Task: estimate the r²SCAN+rVV10 with HSE06 band edges result for a film of ZnO (11-20) on BeAl2O4 (101).
Answer: valence band offset Ev(ZnO) − Ev(BeAl2O4) 1.50 eV and conduction band offset Ec(ZnO) − Ec(BeAl2O4) -4.38 eV

Q: What does a dielectric-dependent hybrid+SOC give for SrHfO3/BiInO3, (001) orientation, at the in-plane lattice constant of BiInO3?
A: The valence band offset Ev(SrHfO3) − Ev(BiInO3) is -1.126 eV, the calculated energy gap of SrHfO3 is 6.436 eV and the calculated energy gap of BiInO3 is 3.432 eV.

Task: estimate the DFT (r2SCAN) result for ZnO (000-1) with a PtSn2 overlayer.
Answer: interfacial energy σ 0.94 J/m^2

Q: What does HSE06+SOC give for In0.3125Al0.6875As0.25P0.75/GaAs0.8125P0.1875, (110) orientation, at the in-plane lattice constant of GaAs?
A: The conduction band offset Ec(GaAs0.8125P0.1875) − Ec(In0.3125Al0.6875As0.25P0.75) is -0.011 eV, the valence band offset Ev(In0.3125Al0.6875As0.25P0.75) − Ev(GaAs0.8125P0.1875) is -0.634 eV, the calculated energy gap of In0.3125Al0.6875As0.25P0.75 is 2.077 eV and the calculated energy gap of GaAs0.8125P0.1875 is 1.433 eV.